First-principles data

Compound & Symmetry & Theory & Remark & Mixing enthalpy with respect to Cmmm Zr4P3O and Cmmm Hf4P3O [meV/atom] \\
\hline
Hf2Zr2P3O & Cmmm & MACE-MPA-0 (machine-learned potential) & - & -17.02 \\
Hf3ZrP3O & Imma & DFT-PBEsol & doubtful: the cell and its end members may not have kept one structure & -3.754 \\